Computed values

| Formula | System | Functional | Remark | Incorporation energy of ½N2 into the O vacancy (initial charge 0, final charge -1, Fermi energy at the CBM, negative if exothermic) [eV] | Incorporation energy of ½N2 into the O vacancy (initial charge +2, final charge -1, Fermi energy at the CBM, negative if exothermic) [eV] |
|---|---|---|---|---|---|
| N on O's site in amorphous In-Zn oxide (In:Zn = 1:2) | at an O site originally bonded to Zn at 1.88 Å, Zn at 1.92 Å, Zn at 1.94 Å, Zn at 2.12 Å | HISS | a learned potential made the glass; not checked against measurements, and a related check on crystals missed; one site in one model | 0.37 | 0.65 |